First-principles data

The 13 O atoms (those within 4 Å of the defect) at an O vacancy holding one H (charge +1; as H on metal; the missing O was bonded to 1 In and 3 Zn; nearest metals Zn at 1.7 Å, In at 2.1 Å, Zn at 2.2 Å, Zn at 2.5 Å and Zn at 3.1 Å) in In-Zn-O in the amorphous phase (In:Zn at. ratio 1:3) was studied in r2SCAN meta-GGA (remark: not checked against measurements; a learned potential made the glass; without the cell's charged background, about 0.2 eV higher per unit of positive charge), where its average defect-induced change in the initial-state O 1s binding energy of the same atoms equals 0.11 eV. gaseous W(CO)4(NCMe)⁻ (anion of: (acetonitrile)tetracarbonyltungsten) was studied in ωB97M-V//ωB97X-D3(BJ), where its lowest-energy spin multiplicity equals 2.